Computed values

crystal, case, method, remark, gallium-71 quadrupolar coupling C_Q [MHz], EFG asymmetry parameter η
amorphous InGaZnO4, "Ga atom (bonded to 4 O; 2.79 Å from the defect) at interstitial H (charge -1; as H on metal; nearest metals Zn at 1.6 Å, Zn at 1.7 Å, Ga at 2.5 Å, Ga at 2.8 Å and In at 3.5 Å)", DFT (r2SCAN), such values missed their lab check; a learned potential made the glass; usually not the lowest form at this charge; includes a lasting rearrangement of the glass, 25.3, 0.54